When Sr2MnNbO6 (Fm-3m) (input cell with Fm-3m symmetry) is calculated with r²SCAN, the formation energy from the elements is -3.00 eV atom⁻¹.
When KHBr2 (R-3m) is calculated with r2SCAN+D3(BJ), the formation energy from the elements is -1.26 eV atom⁻¹.
When Ti3Ru4Sb (R-3m) is calculated with BEEF-vdW, the formation energy from the elements is -0.61 eV atom⁻¹.
We ran r²SCAN on LiMg2AlSe4 (I-4) and found that its formation energy from the elements is -1.36 eV atom⁻¹.
We ran AM05 on ordered In0.5Ga0.5As0.25Sb0.75 (P4mm) (remark: doubtful: it includes the strain energy of another functional's geometry) and found that its formation energy from the elements is 0.06 eV atom⁻¹.
We ran SCAN on Pb2Sn2STe3 (P4/mmm) and found that its formation energy from the elements is -0.29 eV atom⁻¹.
When ordered Hg0.25Cd0.75Se0.5Te0.5 (R3m) is calculated with MACE-MPA-0 (machine-learned potential), the formation energy from the elements is -0.47 eV atom⁻¹.
We ran WC on GaAl2As3 (P3m1) and found that its formation energy from the elements is -0.42 eV atom⁻¹.
We ran PBEsol+D3(BJ) on In2GaSb3 (C2/m) (remark: doubtful: it includes the strain energy of another functional's geometry) and found that its formation energy from the elements is 0.00 eV atom⁻¹.
When FrRb2TaTe4 (P-42m) (P222-type order, 67% pairs of dissimilar atoms) is calculated with optPBE-vdW (remark: doubtful: it includes the strain energy of another functional's geometry), the formation energy from the elements is -0.82 eV atom⁻¹.
We ran HSE06 on FePt12In3 (P4/mmm) (remark: doubtful: it includes the strain energy of another functional's geometry) and found that its formation energy from the elements is -0.51 eV atom⁻¹.
When CdGeAs2 (P-4m2) is calculated with HSE06 (remark: doubtful: it includes the strain energy of another functional's geometry), the formation energy from the elements is -0.08 eV atom⁻¹. Measurements on CdGeAs2 (I-42d) find a formation enthalpy of -64.8 kJ/mol.
We ran PET-OMAD-S (machine-learned potential) on ordered ZrSe0.25S1.25Te0.5 (P1) (remark: doubtful: it includes the strain energy of another functional's geometry) and found that its formation energy from the elements is -1.38 eV atom⁻¹.
When ordered SrTe0.25Se0.75 (I4/mmm) is calculated with PET-MAD-S 1.6+D3(BJ) (machine-learned potential), the formation energy from the elements is -2.33 eV atom⁻¹.
We ran rVV10 on C7H5NS5 (P-1) and found that its formation energy from the elements is 0.05 eV atom⁻¹.
When ordered Ge0.5Sn0.5S0.25Te0.625Se0.125 (P2/m) is calculated with r²SCAN, the formation energy from the elements is -0.14 eV atom⁻¹.